Ga3AlN2As2 (Pm) by MACE-MPA-0 (machine-learned potential) -> enthalpy of formation -0.30 eV/atom
Cr2NiAg (P4/mmm) by PBEsol -> enthalpy of formation 0.40 eV/atom
CaCu2Se2 (calcium copper selenide) (P-3m1) by r2SCAN -> enthalpy of formation -0.97 eV/atom
LaLuSe3 (lanthanum lutetium selenide) (Pnma) by r2SCAN -> enthalpy of formation -2.24 eV/atom
Sb3S4 (C2/m) by vdW-DF-cx -> enthalpy of formation -0.39 eV/atom
TiS5 (titanium sulfide) (Cmcm) by r2SCAN+D3(BJ) -> enthalpy of formation -0.75 eV/atom
orthorhombic Sb2Se3 (Pnma) by rev-vdW-DF2 -> enthalpy of formation -0.27 eV/atom [measured: formation enthalpy = -30.5 kcal/mol (298 K, high-temperature calorimetry)]
W2P3 (tungsten phosphide) (C2/m) by r2SCAN -> enthalpy of formation -0.40 eV/atom
Cs2Zn2BiP (cesium zinc bismuth phosphide) (P-6m2) by AM05 (remark: doubtful: it includes the strain energy of another functional's geometry) -> enthalpy of formation -0.21 eV/atom
NiZn2Al (P63/mmc) by optB86b-vdW -> enthalpy of formation -0.26 eV/atom
intermetallic W2Ni2AgAu (Imma) by r2SCAN -> enthalpy of formation 0.09 eV/atom
SrMg2Te3 (strontium magnesium telluride) (P-3m1) by WC -> enthalpy of formation -1.11 eV/atom